We ran r2SCAN+rVV10 on Rb2CeNpS4 [P2/m] and found that its mean atomic volume is 29 Å^3/atom.